Calculated properties

LAK on r2SCAN geometries run on amorphous InGaZnO₄ generated with a cooling rate of 270 K/ps, In atom (bonded to 5 O at 2.10 to 2.23 Å), defect-free, melt-quenched sample 4 (remark: such values missed their lab check, which had only other elements; a learned potential made the glass) finished: ¹¹⁵In NQCC (C_Q) = -63 MHz
DFT (r2SCAN) run on amorphous In-Ga-Zn oxide (In:Ga:Zn = 2:1:1), In atom (bonded to 5 O; to 6 O without the defect; 3.34 Å from the defect) at an O vacancy holding one H (charge -1; as H on metal; the missing O was bonded to 3 In and 1 Ga; nearest metals In at 1.8 Å, In at 2.4 Å, Ga at 2.6 Å, In at 3.5 Å and In at 3.6 Å) (remark: such values missed their lab check, which had only other elements; a learned potential made the glass; it may ionize in a larger cell; metals trap two of the electrons, and in HSE06 such forms are almost never as stable as charge +1; includes a lasting rearrangement of the glass; the sign means little, as η is near 1) finished: ¹¹⁵In NQCC (C_Q) = 261 MHz, EFG tensor asymmetry = 0.94
HSE06 on r2SCAN geometries run on amorphous In-Zn oxide (In:Zn = 1:2), In atom (with a share of the trapped electrons; neighbours O at 2.15, 2.16, 2.16, 2.33 and 2.37 Å; nearest metal Zn at 2.76 Å; 2.1 Å from the defect) at an O vacancy (charge 0; the missing O was bonded to 2 In and 2 Zn; nearest metals Zn at 1.7 Å, In at 1.8 Å, In at 2.1 Å, Zn at 2.9 Å and Zn at 3.5 Å) (remark: such values missed their lab check, which had only other elements; a learned potential made the glass; it may ionize in a larger cell) finished: ¹¹⁵In NQCC (C_Q) = -56 MHz, EFG tensor asymmetry = 0.25
LAK on r2SCAN geometries run on amorphous oxide with a metal composition of In:Ga:Zn = 1:1:4, In atom (bonded to 5 O; 3.99 Å from the defect) at an O vacancy (charge 0; the missing O was bonded to 4 Zn; nearest metals Zn at 1.7 Å, Zn at 1.9 Å, Zn at 1.9 Å, Zn at 3.0 Å and In at 3.4 Å) (remark: such values missed their lab check, which had only other elements; a learned potential made the glass) finished: ¹¹⁵In NQCC (C_Q) = -180 MHz
DFT (r2SCAN) run on amorphous oxide with a metal composition of In:Ga:Zn = 10:1:1, In atom (bonded to 6 O; to 5 O without the defect; 2.76 Å from the defect) at interstitial H (charge -1; as a hydroxyl; nearest metals In at 2.5 Å, In at 2.6 Å, In at 2.8 Å, In at 2.8 Å and Zn at 3.4 Å) (remark: such values missed their lab check, which had only other elements; a learned potential made the glass; it may ionize in a larger cell; metals trap two of the electrons, and in HSE06 such forms are almost never as stable as charge +1; the sign means little, as η is near 1) finished: ¹¹⁵In NQCC (C_Q) = 152 MHz, EFG tensor asymmetry = 0.96
LAK on r2SCAN geometries run on In₂O₃ in the amorphous phase, In atom (bonded to 6 O at 2.15 to 2.42 Å), defect-free, melt-quenched sample 4 (remark: such values missed their lab check, which had only other elements; a learned potential made the glass) finished: ¹¹⁵In NQCC (C_Q) = 120 MHz
LAK on r2SCAN geometries run on amorphous oxide with a metal composition of In:Ga:Zn = 4:1:1, In atom (with a share of the trapped electrons; neighbours O at 2.07, 2.21, 2.24 and 2.33 Å; nearest metal In at 2.84 Å; 2.47 Å from the defect) at interstitial H (charge -1; as a hydroxyl; nearest metals In at 2.4 Å, In at 2.5 Å, In at 2.8 Å, In at 2.9 Å and In at 2.9 Å) (remark: such values missed their lab check, which had only other elements; a learned potential made the glass; it may ionize in a larger cell; metals trap two of the electrons, and in HSE06 such forms are almost never as stable as charge +1; includes a lasting rearrangement of the glass) finished: ¹¹⁵In NQCC (C_Q) = -149 MHz, EFG tensor asymmetry = 0.78
HSE06 on r2SCAN geometries run on amorphous oxide with a metal composition of In:Ga:Zn = 5:1:6, In atom (bonded to 5 O at 2.09 to 2.31 Å), defect-free, melt-quenched sample 2 (remark: such values missed their lab check, which had only other elements; a learned potential made the glass) finished: ¹¹⁵In NQCC (C_Q) = 354 MHz
DFT (r2SCAN) run on amorphous oxide of In and Zn in the atomic ratio 5:1, In atom (with a share of the trapped electrons; neighbours O at 2.19, 2.24, 2.27, 2.29 and 2.40 Å; nearest metal In at 2.99 Å; 2.01 Å from the defect) at an O vacancy (charge 0; the missing O was bonded to 4 In; nearest metals In at 1.8 Å, In at 2.0 Å, In at 2.8 Å, In at 2.8 Å and In at 3.7 Å) (remark: such values missed their lab check, which had only other elements; a learned potential made the glass; the structure isn't a minimum in HSE06; it may ionize in a larger cell; includes a lasting rearrangement of the glass) finished: ¹¹⁵In NQCC (C_Q) = -193 MHz, EFG tensor asymmetry = 0.45
DFT (r2SCAN) run on amorphous oxide of In and Ga in the atomic ratio 1:1, In atom (bonded to 6 O; 2.80 Å from the defect) at an O vacancy holding one H (charge -1; as H on metal; the missing O was bonded to 3 In and 1 Ga; nearest metals Ga at 1.7 Å, In at 1.8 Å, In at 2.5 Å, Ga at 3.6 Å and Ga at 3.7 Å) (remark: such values missed their lab check, which had only other elements; a learned potential made the glass; metals trap two of the electrons, and in HSE06 such forms are almost never as stable as charge +1) finished: ¹¹⁵In NQCC (C_Q) = -176 MHz, EFG tensor asymmetry = 0.25